Computed values

Q: What does HSE06 give for Zn replacing Al near the interface of an amorphous Al2O3 layer on amorphous InGa3Zn2O8 (distance to interface 2 = 0.2 Å, in a-Al2O3, O coordination number 4) (remark: one site in one model; a metastable level; this method missed its lab check; includes rebonding)?
A: The charge transition level above the a-InGa3Zn2O8 VBM for 0 → -1, at the fixed geometry of the initial charge state is 3.31 eV, the structural relaxation energy after vertical charging, q = 0 to q = -1 is 1.92 eV and the mass-weighted displacement ΔQ between charge states 0 and -1 is 4.7 amu^½ Å.